crystal, space group, case, functional, remark, highest optical phonon frequency at Γ [cm⁻¹]
Ti4NiGaC2, P-6m2, -, MACE-MPA-0 (machine-learned potential), without LO-TO splitting, 486
PdSb2, Pnnm, -1.2% uniaxial strain along [010], hybrid DFT (HSE06), without LO-TO splitting, 216
BiN₂F₅, Immm, -, DFT (LDA), doubtful: it relaxed to a cell whose proportions differ from the given one's by over 8%; without LO-TO splitting, 2306
Y2NS, R3m, -, PET-OMat-S (machine-learned potential), without LO-TO splitting, 372
ZrAuIn, F-43m, -, DFT (PBEsol), without LO-TO splitting, 177
1T-SnSe₂, -, uniaxially strained by +1% along [0001], rev-vdW-DF2, without LO-TO splitting, 237
intermetallic Mg₂Sc₂Zr, I4/mmm, -, hybrid DFT (HSE06), without LO-TO splitting, 251
copper rhodium oxide (CuRhO₂), P6₃/mmc, -, DFT (PBEsol), without LO-TO splitting, 692